compound & symmetry & case & functional & donor ionisation energy (E$_C$ − E$_D$) [eV] & acceptor ionisation energy (E$_A$ − E$_V$) [eV] & energy separation between the deepest defect level and the nearest band edge [eV] \\
\hline
CsCuZnS$_2$ & No. 119 & hydrogen in an interstitial position (H$_{i}$) & r2SCAN+rVV10, against HSE06's band edges & 1.10 & 1.59 & 1.10 \\
W$_2$SCl$_2$ & No. 63 & hydrogen in an interstitial position (H$_{i}$) & r2SCAN+rVV10, against HSE06's band edges & 1.52 & 0.53 & 0.53 \\